Simulation summary

| compound | case | theory | remark | result |
|---|---|---|---|---|
| isolated slab with 3 metal-atom layers built from bulk ferroelectric Pca21 Hf0.5Zr0.5O2 in the (111) orientation | polar axis c, Hf and Zr in alternate planes, bare | r2SCAN+rVV10 | not checked against measurements; includes the effect of the field from its faces' net charge | surface excess energy per unit area relative to the parent crystal, averaged over both sides 1.593 J/m²; energy with respect to the bulk monoclinic (P21/c) phase 790.8 meV per cation |
| unsupported 4-cation-layer ZrO2 (100) slab cleaved from the cubic Fm-3m phase | bare | HSE06 on r2SCAN+rVV10 geometries | not checked against measurements; the film left that phase as it relaxed, and what it became depends on the search | surface excess energy per unit area relative to the parent crystal, averaged over both sides 1.074 J/m²; energy with respect to the bulk monoclinic (P21/c) phase 602.3 meV per cation; size of the vacuum-level shift from one face to the other 0.00 eV |
| slab model of the tetragonal HfO2 (101) surface (P42/nmc, free-standing, 2 cation layers) | indexed on a 3.6 × 3.6 × 5.2 Å cell, with 4 × (O replaced by 2 F) on each face per 45 Å² cell | one-shot HSE06 on r2SCAN+rVV10 orbitals and geometries | not checked against measurements; the film left that phase as it relaxed, and what it became depends on the search; the phase may yet survive in DFT | excess energy normalised to surface area, averaged over both sides, taking the crystal and free HF and H2O at 0 K as zero -1.160 J/m²; E_rel w.r.t. bulk monoclinic P21/c, HF(g) and H2O(g) at 0 K -653.8 meV per cation; E_sub per substitution of 2 F for one O on the pristine slab, using HF and producing H2O (negative when energetically favoured) -1.605 eV |